First-principles data

| crystal | space group | method | remark | mixing energy relative to Ir4Co5 and Ir4Ru5 in the I4/mmm structure [meV per atom] |
|---|---|---|---|---|
| Ir4Co2Ru3 | Immm, #71 | AM05 | doubtful: it includes the strain energy of another functional's geometry | 9.304 |